Calculated properties

formula & theory & remark & Γ$_{hop}$ per path in the second easiest direction at 25 °C [s⁻¹] & Γ$_{hop}$ per path in the second easiest direction at 100 °C [s⁻¹] & Γ$_{hop}$ per path in the second easiest direction at 250 °C [s⁻¹] & Γ$_{hop}$ per path in the second easiest direction at 400 °C [s⁻¹] \\
\hline
isolated Bi adatom on the bare InAs(110) surface & transition-state theory on rev-vdW-DF2 with r2SCAN+rVV10's prefactor & the same calculation in r2SCAN+rVV10 missed its lab check on barriers & 1.8e-06 & 0.0078 & 110 & 21000 \\
lone Ni atom adsorbed on Cu(110) with both in-plane lattice constants expanded by 1.5% & transition-state theory on r2SCAN+rVV10 & not checked against measurements; the adatom is metastable, as it's lower once it enters or rearranges the surface & 1.1e-12 & 9e-08 & 0.038 & 50 \\
Ru adatom on Mo(2 ML)/Ru(0001), pseudomorphic & transition-state theory on RPBE & not checked against measurements; the search for paths was incomplete; a lower route may have been missed; the adatom is partly embedded, or the surface buckles under it; the added element's arrangement is assumed; the prefactor is assumed, and may be tenfold off & 1.7e+06 & 4.5e+07 & 2e+09 & 1.7e+10 \\
C adatom on W(211) & transition-state theory on RPBE with PBEsol's prefactor & the same calculation in r2SCAN+rVV10 missed its lab check on barriers & 0.0013 & 2.0 & 8200 & 820000 \\